Simulation summary

With HSE, we obtain for MgSn (Pm3̄m) (remark: doubtful) an average Fermi velocity of 15.73 10⁵ m/s.
With HSE06+D3(BJ), we obtain for 1T-SiTe2 (P-3m1) (+1.2% uniaxial strain along [1-100]) an average Fermi velocity of 5.475 10⁵ m/s, a strain energy of 0.514 meV per atom and a uniaxial stress (tension positive) of 0.672 GPa.
Calculations on Nb₂CrRu (Fm3̄m) with WC (remark: doubtful) yield an average Fermi velocity of 3.404 10⁵ m/s.
Calculations on tetragonal CsO₂ (+2.4% (001) biaxial strain, out-of-plane dimension fixed) with LAK yield an average Fermi velocity of 0.917 10⁵ m/s.
Calculations on HfN (P63/mmc) (-1.5% uniaxial strain along [0001]) with HISS (remark: doubtful) yield an average Fermi velocity of 8.757 10⁵ m/s.
Calculations on BaPbAsCl (Pmm2) with r²SCAN (remark: doubtful) yield an average Fermi velocity of 3.264 10⁵ m/s.
With GGA-PBEsol, we obtain for SrAgSn (P6̄m2) (remark: doubtful) an average Fermi velocity of 7.818 10⁵ m/s.
Calculations on AuPTe (Cm) (-1.2% [010] uniaxial strain) with WC (remark: doubtful) yield an average Fermi velocity of 6.974 10⁵ m/s.